Simulation summary

Crystal  Space group  Method  Logarithmic volume derivative of the magnetic moment  Bulk modulus (K) [GPa]
Al₂BaCu  R3m  r²SCAN  -1.40  48.3
NiPdPtSc  Pmmm  r²SCAN  0.96  177